Simulation summary

| crystal | symmetry | system | method | result |
|---|---|---|---|---|
| Cu2Sb-type MnAlGe | P4/nmm, No. 129 | point defect Bi_Ge, on 1 of 8 sublattice sites | r2SCAN+rVV10 | density of states within about 0.4 eV of the Fermi level 0.358 states/eV per atom; spin polarisation near the Fermi level 20.58 %; net spin moment of the cell 20.3 μB; largest spin moment on one atom 3.015 μB |
| chalcopyrite ZnSiSb2 | - | (110) face, 8.5-Å-thick slab | HSE06 | electron affinity 4.40 eV |